Simulation summary

According to DFT (r2SCAN), InScSe2 (space group P6_3/mmc, No. 194) (+2% biaxial strain parallel to (0001), zero out-of-plane strain) has an energy relative to the unstrained cell of 6.467 meV/atom and a mean in-plane stress, positive in tension of 1.964 GPa.
At the PET-MAD-S 1.6 (machine-learned potential) level, rock salt magnesium selenide (-1.5% uniaxial deformation along [111]) shows an energy relative to the unstrained cell of 1.756 meV/atom and a uniaxial stress, positive in tension of -1.805 GPa.
According to DFT (PBEsol), thortveitite (scandium disilicate) (space group C2/m, No. 12) ((100)-plane biaxial strain: +1.5%) has an energy relative to the unstrained cell of 3.886 meV/atom and a mean in-plane stress, positive in tension of 3.615 GPa.
According to DFT (PBEsol), LiIO3 (space group P63) (+0.8% biaxial strain in the (0001) plane) has an energy relative to the unstrained cell of 0.387 meV/atom and a mean in-plane stress, positive in tension of 0.963 GPa.